crystal, space group, theory, result
monoclinic CrSrF5, "C2/c, No. 15", r2SCAN+U, m_e* 2.10 m0
cubic Au3Ho3Sb4, "I-43d, No. 220", r²SCAN, shear modulus G 43.7 GPa; modulus of elasticity 113 GPa; Poisson coefficient 0.29; mass density 10.9 g/cm^3; bulk modulus B 89.3 GPa; universal anisotropy 0.01
rhombohedral Al8NbHf3, "R3m, No. 160", r²SCAN, "resistivity × MFP, worst axis 20.2 ×10⁻¹⁶ Ω m²"
Zr6SiAs2, P-62m, r²SCAN, optical absorption per unit volume of a small spherical particle in water between 400 and 700 nm 17 μm²/μm³; optical absorption per unit volume of a small spherical particle in water between 700 and 1350 nm 3.1 μm²/μm³
rhombohedral SnGeTe2, "R-3m, No. 166", r2SCAN+rVV10, conduction-band effective mass parallel to the ab plane 0.18 m0; m_e*[001] 0.080 m0
orthorhombic SnCoMgO4, "Imma, No. 74", r2SCAN+U, pressure coefficient of the band gap dE_g/dP 15.0 meV/GPa; theoretical band-gap deformation potential dE_g/d ln V -2.28 eV; theoretical volume deformation potential of the minimum direct band gap -2.28 eV; logarithmic volume derivative of the magnetic moment 0.06; bulk modulus B 153 GPa
monoclinic MoK2Br4Cl2, "C2/m, No. 12", r2SCAN+U+rVV10, Mo quadrupolar coupling constant C_Q (absolute value) 6.94 MHz; max. NQR freq. (Mo) 1.98 MHz; electric field gradient V_zz at Br 24.9 ×10²¹ V/m²; (V_xx − V_yy)/V_zz at the Br site 0.09; Br quadrupolar coupling constant C_Q (absolute value) 186 MHz; max. NQR freq. (Br) 93.2 MHz
Cs3RhH6, Fm-3m, r²SCAN, m_e* 0.59 m0
orthorhombic InRh5Zr2, "Pbam, No. 55", r²SCAN, interband contribution to ε_2 at 0.5 eV 56; interband contribution to ε_2 at 0.75 eV 34; interband contribution to ε_2 at 1 eV 25; interband contribution to ε_2 at 1.25 eV 18; interband contribution to ε_2 at 1.5 eV 21; interband contribution to ε_2 at 2 eV 29
tetragonal Sn2PdRuNb2, "I-42d, No. 122", r2SCAN shifted to the HSE06 gap, refractive index for 589 nm light polarised normal to the c axis 6.52; refractive index along the c axis at 589 nm 6.54
tetragonal Ga6Ho, "P4/nbm, No. 125", r²SCAN, CIELAB lightness L* 84; color coordinate a* 2; color parameter b* -2; C* (CIELAB color) 3
HfTi4N4, I4/m, r²SCAN, CIELAB lightness L* 85; color coordinate a* -4; color parameter b* 10; C* (CIELAB color) 10